When surface-bound MoI₂ on (101̄1)-oriented hexagonal MoSi₂ with silicon termination is calculated with rev-vdW-DF2, the nearest-neighbour Mo_ads–Si_surf distance is 2.45 Å, the shortest Mo-Mo bond length at the adsorbate/surface interface is 2.58 Å, the nearest-neighbour I_ads–Si_surf distance is 2.58 Å and the length of the longest Mo-I bond within the adsorbed species is 3.05 Å. We ran rev-vdW-DF2 on Mo(OH) adsorbed on the Si-terminated Mo₅Si₃(110) surface and found that its nearest-neighbour Mo_ads–Si_surf distance is 2.39 Å, its shortest Mo-Mo bond length at the adsorbate/surface interface is 3.03 Å, its Mo-O bond length of the adsorbed species is 1.88 Å and its O-H bond length of the adsorbed species is 0.97 Å.